Simulation summary

With r²SCAN, against HSE06's band edges, we obtain for an interstitial beryllium atom in zinc orthotitanate (space group Imma, orthorhombic) an energy separation between the deepest defect level and the nearest band edge of 0.53 eV.

With r²SCAN+rVV10, against HSE06's band edges, we obtain for B on C's site in C3H3O3N7 (space group P-1) an energy separation between the deepest defect level and the nearest band edge of 1.59 eV, an EC − ED of 4.13 eV and an EA − EV of the dopant of 1.59 eV.

Calculations on a phosphorus dopant on a sulfur site in NaDyS2 (space group R-3m, rhombohedral) with r²SCAN+rVV10, against HSE06's band edges (remark: 4f levels left out) yield an energy separation between the deepest defect level and the nearest band edge of 1.24 eV, an EC − ED of 2.56 eV and an EA − EV of the dopant of 1.24 eV.

Calculations on an interstitial hydrogen atom in bismuth(III) sulfide (space group Pnma, orthorhombic) with r²SCAN+rVV10, against HSE06's band edges yield an energy separation between the deepest defect level and the nearest band edge of 0.25 eV, an EC − ED of 0.25 eV, an acceptor level position above Ev of 1.73 eV and a formation energy of H_i⁺ at the VBM of -0.47 eV.

With r²SCAN+rVV10, against HSE06's band edges, we obtain for an arsenic dopant on a selenium site in Sc2GeSe4 (space group Fd-3m, cubic) an energy separation between the deepest defect level and the nearest band edge of 0.20 eV, an EC − ED of 1.08 eV, an acceptor level position above Ev of 0.20 eV, a classical barrier for nonradiative carrier capture of 1.13 eV and a photon energy at the acceptor emission maximum of 0.88 eV.

With r²SCAN+rVV10, against HSE06's band edges, we obtain for an arsenic dopant on a selenium site in Mg2HgSe3 (space group Cc, monoclinic) an energy separation between the deepest defect level and the nearest band edge of 0.98 eV, an acceptor level position above Ev of 0.98 eV, a classical barrier for nonradiative carrier capture of 0.42 eV and a photon energy at the acceptor emission maximum of 0.82 eV.

With r²SCAN+rVV10, against HSE06's band edges, we obtain for an interstitial hydrogen atom in Ag2MgGeSe4 (space group I-4, tetragonal) an energy separation between the deepest defect level and the nearest band edge of 0.29 eV, an EC − ED of 0.29 eV, an acceptor level position above Ev of 1.29 eV and a formation energy of H_i⁺ at the VBM of 0.64 eV.

Calculations on an interstitial gallium atom in Be2Si2AsP3 (space group C2, monoclinic) with r²SCAN, against HSE06's band edges yield an energy separation between the deepest defect level and the nearest band edge of 0.31 eV.

With r²SCAN, against HSE06's band edges, we obtain for an interstitial calcium atom in Ba4Ti3O10 (space group Fmm2, orthorhombic) (remark: with a trapped carrier that spread in a larger cell) an energy separation between the deepest defect level and the nearest band edge of 0.46 eV.

Calculations on an interstitial hydrogen atom in Pb2Ti3O8 (space group C2/m, monoclinic) with r²SCAN+rVV10, against HSE06's band edges yield an energy separation between the deepest defect level and the nearest band edge of 0.54 eV, an EC − ED of 0.54 eV, an acceptor level position above Ev of 2.28 eV and an E_f(H_i⁺) at the VBM referenced to H2(g) of -0.80 eV.

With r²SCAN+rVV10, against HSE06's band edges, we obtain for interstitial H in PdP4F12 (space group I-43m) an energy separation between the deepest defect level and the nearest band edge of 2.57 eV, an EC − ED of 3.42 eV, an acceptor level position above Ev of 2.57 eV and a formation energy of H_i⁺ at the VBM of 0.00 eV.

Calculations on a sodium dopant on a calcium site in Ca2LaAgF8 (space group I4/mmm, tetragonal) with r²SCAN, against HSE06's band edges yield an energy separation between the deepest defect level and the nearest band edge of 2.24 eV, an acceptor level position above Ev of 2.24 eV, a classical barrier for nonradiative carrier capture of 0.37 eV and a photon energy at the acceptor emission maximum of 1.59 eV.

With r²SCAN+rVV10, against HSE06's band edges, we obtain for a titanium dopant on a silver site in Ag2HgGeTe3S (space group Cm, monoclinic) an energy separation between the deepest defect level and the nearest band edge of 0.37 eV, a peak emission energy Eem of the defect of 0.22 eV and a classical barrier for nonradiative carrier capture of 0.07 eV.

With r²SCAN, against HSE06's band edges, we obtain for interstitial Al in Bi10Mo3O24 (space group C2) an energy separation between the deepest defect level and the nearest band edge of 1.41 eV.

Calculations on a lithium dopant on an iridium site in Sc3IrO6 (space group R-3, rhombohedral) with r²SCAN, against HSE06's band edges yield an energy separation between the deepest defect level and the nearest band edge of 0.86 eV.

With r²SCAN+rVV10, against HSE06's band edges, we obtain for interstitial H in Cd3Se2S (space group Cc) an energy separation between the deepest defect level and the nearest band edge of 0.03 eV, an EC − ED of 0.03 eV, an acceptor level position above Ev of 1.66 eV and a formation energy of H_i⁺ at the VBM of 0.47 eV.

With r²SCAN, against HSE06's band edges, we obtain for interstitial Be in Ga4TiO8 (space group C2/m) an energy separation between the deepest defect level and the nearest band edge of 0.70 eV.

Calculations on interstitial Cu in MgTa2N4 (space group Cmcm) with r²SCAN, against HSE06's band edges yield an energy separation between the deepest defect level and the nearest band edge of 0.25 eV.

Calculations on an arsenic dopant on a selenium site in Ag2CdSiSe3S (space group Cm, monoclinic) with r²SCAN+rVV10, against HSE06's band edges yield an energy separation between the deepest defect level and the nearest band edge of 0.61 eV, an EC − ED of 1.29 eV and an EA − EV of the dopant of 0.91 eV.

Calculations on an interstitial potassium atom in In4SnSe4 (space group Pa-3, cubic) with r²SCAN, against HSE06's band edges yield an energy separation between the deepest defect level and the nearest band edge of 0.22 eV.

With r²SCAN+rVV10, against HSE06's band edges, we obtain for an interstitial hydrogen atom in matlockite-type calcium chloride fluoride an energy separation between the deepest defect level and the nearest band edge of 2.72 eV, an EC − ED of 2.72 eV, an acceptor level position above Ev of 4.55 eV and a formation energy of H_i⁺ at the VBM of -1.10 eV.

With r²SCAN, against HSE06's band edges, we obtain for a sodium dopant on a gallium site in GaAl7O12 (space group R-3, rhombohedral) an energy separation between the deepest defect level and the nearest band edge of 2.47 eV.

Calculations on a gallium dopant on a tin site in Sn7GeO16 (space group Immm, orthorhombic) with r²SCAN, against HSE06's band edges yield an energy separation between the deepest defect level and the nearest band edge of 0.96 eV and an EA − EV of the dopant of 0.96 eV.

With r²SCAN, against HSE06's band edges, we obtain for Li on Mg's site in MgZnSeS (space group P3m1) an energy separation between the deepest defect level and the nearest band edge of 0.49 eV and an acceptor level position above Ev of 0.49 eV.

Calculations on a magnesium dopant on a scandium site in YSc3O6 (space group P2_1/m, monoclinic) with r²SCAN, against HSE06's band edges yield an energy separation between the deepest defect level and the nearest band edge of 0.64 eV and an acceptor level position above Ev of 0.64 eV.

Calculations on a lithium dopant on a zinc site in Zn2SnSiN4 (space group Pmn2_1, orthorhombic) with r²SCAN, against HSE06's band edges yield an energy separation between the deepest defect level and the nearest band edge of 0.50 eV and an acceptor level position above Ev of 0.50 eV.

Calculations on an interstitial hydrogen atom in In7AlSb8 (space group F-43m, cubic) with r²SCAN+rVV10, against HSE06's band edges yield an energy separation between the deepest defect level and the nearest band edge of 0.27 eV, an EC − ED of 0.27 eV, an acceptor level position above Ev of 0.32 eV and a formation energy of H_i⁺ at the VBM of 1.51 eV.

Calculations on a palladium dopant on a silver site in Tl5Ag3(P2S6)2 (space group C2/c, monoclinic) with r²SCAN+rVV10, against HSE06's band edges yield an energy separation between the deepest defect level and the nearest band edge of 1.17 eV, an EC − ED of 1.50 eV and an EA − EV of the dopant of 1.39 eV.

Calculations on a nitrogen dopant on an oxygen site in dry ice (carbon dioxide) with r²SCAN+rVV10, against HSE06's band edges (remark: relaxed again to a volume 8% smaller than its try's) yield an energy separation between the deepest defect level and the nearest band edge of 3.97 eV, an EC − ED of 8.13 eV, an acceptor level position above Ev of 4.77 eV, a classical barrier for nonradiative carrier capture of 8.67 eV and a photon energy at the acceptor emission maximum of 4.25 eV.

With a hydrogen-like model (on r²SCAN's band mass), we obtain for a substitutional gallium impurity in germanium (remark: a hydrogen-like estimate) an energy separation between the deepest defect level and the nearest band edge of 0.01 eV and an EA − EV for Ga of 0.01 eV.

Calculations on an antimony dopant on a sulfur site in Cu2ZnIn2S5 (space group Cm, monoclinic) with r²SCAN, against HSE06's band edges yield an energy separation between the deepest defect level and the nearest band edge of 0.49 eV.

With r²SCAN, against HSE06's band edges, we obtain for an interstitial zinc atom in rutile titania (space group P4_2/mnm, tetragonal) an energy separation between the deepest defect level and the nearest band edge of 0.14 eV.